Calculated properties

With optB88-vdW, we obtain for a neutral Ta-on-Ru antisite in TaRu3 [P63/mmc] (24-atom cell, Ru-rich) (remark: doubtful: it includes the strain energy of another functional's geometry) a defect formation enthalpy ΔH_f of 0.68 eV.

Calculations on tin substituting for indium in ordered In₀.₂₅Ga₀.₅Al₀.₂₅Sb [C2] (1 in 6) with PBEsol+D3 yield a computed ε(lowest unoccupied) − ε(highest occupied) of 0.000 eV.

With DFT-HSE06, we obtain for ordered Al₀.₅Ga₀.₅BiS₂ [C2/m] a DOS within ~0.4 eV of E_F of 0.092 states/eV per atom.

Calculations on a neutral interstitial lithium atom in BaAg₂IrF₈ [P2/m] (36-atom cell) with DFT-r2SCAN (remark: doubtful: the average over energy may be far from the value at the Fermi level itself, and can even change the other way) yield a DOS within ~0.4 eV of E_F of 0.235 states/eV per atom.

Calculations on phosphorus substituting for selenium in germanium diselenide [C2/m] (1 in 24) with rVV10 yield a net μ_spin per cell of 1 Bohr magnetons and a maximum spin magnetic moment on a single atom of 0.406 Bohr magnetons.

With DFT-PBEsol, we obtain for a neutral vacancy on the boron sublattice (site 4 of 5) in B₅N₂PAs₂ [Cm] (30-atom cell) a computed ε(lowest unoccupied) − ε(highest occupied) of 0.000 eV.

Calculations on titanium substituting for scandium (site 2 of 2) in ordered Sc₀.₈Ga₀.₂N [I4/mmm] (1 in 20) with AK13 yield a computed largest eigenvalue gap in the neighborhood of the Fermi level of 0.680 eV and a computed ε(lowest unoccupied) − ε(highest occupied) of 0.000 eV.

Calculations on a neutral vacancy on the indium sublattice (site 1 of 3) in ordered Sc₀.₄In₀.₆N [R3m] (30-atom cell, from the pure elements) with DFT-r2SCAN yield a defect formation enthalpy ΔH_f of 6.30 eV.

With HISS, we obtain for the (110) surface of RuAsSe [P21/c] (8.2 Å film) an electron affinity χ of 4.65 eV.

With DD-RSH-CAM, we obtain for CsRb2Ag3Sb2 [R-3m] a computed energy gap of 2.01 eV.

Calculations on a neutral vacancy on the ruthenium sublattice (site 1 of 2) in Ru₂Ni₃CuAl₆ [P4mm] (48-atom cell) with AM05 yield a DOS within ~0.4 eV of E_F of 0.404 states/eV per atom.

With DFT-HSE06, we obtain for neutral antisite selenium on the mercury sublattice (site 2 of 2) in ordered Hg₀.₄Zn₀.₆Se [Cm] (30-atom cell) an average outward movement of the atoms coordinating the defect site of 0.015 Å and a maximum change in position of a host atom of 1.194 Å.

Calculations on a (1 0 0)-oriented surface of Co₂Pt₂Ni₅ [C2/m] (10.2 Å film) with HISS yield a computed energy gap of 0.00 eV.

Calculations on neutral antisite silicon on the tin sublattice (next to 1 Ge, 1 Si and 2 Sn) in Sn₅Ge₄Si₃ [Cm] (36-atom cell) with r²SCAN+SOC yield a DOS within ~0.4 eV of E_F of 0.101 states/eV per atom.

Calculations on HfAu₄Zn₃ [Cmmm] with DFT-r2SCAN yield a cell parameter a of 6.766 Å, a unit-cell parameter b of 13.44 Å, a lattice parameter c of 2.911 Å, a D_calc of 14.58 g/cm3, an avg. NN distance r_NN of 2.760 Å and a mean separation ⟨d⟩ between hafnium and its 12 closest neighbors of 2.960 Å.

With DFT-r2SCAN, we obtain for a nanosheet of ordered GaSe₀.₅S₀.₅ [R3m] (2 layers) (remark: doubtful) a valence band maximum below the vacuum level of 5.72 eV.

With r²SCAN+SOC, we obtain for a (112̄0)-oriented surface of LaYAsSb [R3m] (4.3 Å film) (remark: doubtful: it includes the strain energy of another functional's geometry) a surface energy σ of 0.93 J m⁻².

Calculations on Tl₆Cd₂BiSb [Pm] with DFT-PBEsol yield a DOS within ~0.4 eV of E_F of 0.474 states/eV per atom and an ω_max(Γ) of the simulation cell of 87.78 1/cm.

Calculations on a (0 0 1)-oriented surface of chromium tetraphosphide [C2/c] (7.9 Å film) with DFT-HSE06 (remark: doubtful) yield a WF of 5.15 eV.

Calculations on Y6Au4AlGa [I4/mmm] with DFT-HSE06 yield a DOS within ~0.4 eV of E_F of 0.431 states/eV per atom, a G_H of 38.24 GPa, an E_VRH of 98.76 GPa, an ω_max(Γ) of the simulation cell of 257.3 1/cm, a ΔE_mix vs. P4/mmm Y₃Au₂Al and P4/mmm Y₃Au₂Ga of 2.490 meV atom⁻¹ and a ν_VRH of 0.291.

With DFT-HSE06, we obtain for MgAu₈Al₂ [C2/m] (remark: doubtful: it includes the strain energy of another functional's geometry) a formation energy from the elements of -0.33 eV atom⁻¹.

With HISS, we obtain for a neutral Sn-on-Sr antisite in SrLaFeSnO6 [Pc] (40-atom cell) (remark: not the ground state) a computed largest eigenvalue gap in the neighborhood of the Fermi level of 3.113 eV, a computed ε(lowest unoccupied) − ε(highest occupied) of 3.113 eV, a net μ_spin per cell of 20 Bohr magnetons and a maximum spin magnetic moment on a single atom of 4.248 Bohr magnetons.

Calculations on a sheet of Mg2VI6 [P-31m] (2 layers) with rVV10 yield a computed energy gap of 1.54 eV.

Calculations on silicon substituting for oxygen (3-fold site) in strontium stannate [Imma] (1 in 18) with PBE0 yield a computed ε(lowest unoccupied) − ε(highest occupied) of 1.581 eV.

With DFT-r2SCAN, we obtain for Ag4Sn [I4/m] a cell parameter a of 6.580 Å, a lattice parameter c of 4.268 Å, a D_calc of 9.890 g/cm3, an avg. NN distance r_NN of 2.907 Å and a shortest nearest-neighbor distance of 2.903 Å. As measured, Ag4Sn (Mg type (hP2), P63/mmc) has a density of 10 g/cm³.

With DFT-PBEsol, we obtain for neutral antisite platinum on the rhodium sublattice in Rh₂Pt [P3̄m1] (27-atom cell, Pt-rich) a defect formation enthalpy ΔH_f of -0.04 eV.

With r²SCAN+SOC, we obtain for YScAs [P4/nmm] a formation energy from the elements of -1.21 eV atom⁻¹.

Calculations on neutral antisite aluminum on the ruthenium sublattice in RuPtAl₂ [P4/mmm] (32-atom cell) with WC yield a DOS within ~0.4 eV of E_F of 0.252 states/eV per atom.

With DFT (LDA), we obtain for La5Ge2Te [Fmmm] a DOS within ~0.4 eV of E_F of 1.111 states/eV per atom.

Calculations on the (010) surface of SrCu2In5 [C2/m] (7.8 Å film) with DFT (LDA) yield a DOS within ~0.2 eV of E_F of 0.534 states/eV per atom.

Calculations on YInSe₂ [R3̄m] with DFT-PBEsol yield a G_H of 25.39 GPa, an E_VRH of 63.54 GPa, an elastic stiffness constant C11 of 74.37 GPa, an elastic stiffness constant C12 of 19.96 GPa, an elastic stiffness constant C13 of 28.89 GPa and an elastic stiffness constant C33 of 80.67 GPa.

Calculations on manganese substituting for arsenic in enargite (Cu₃AsS₄) (1 in 4) with DFT-PBEsol yield a DOS within ~0.4 eV of E_F of 0.236 states/eV per atom, a spin polarization P close to the Fermi level of 26.38 %, a net μ_spin per cell of 2.005 Bohr magnetons and a maximum spin magnetic moment on a single atom of 2.023 Bohr magnetons.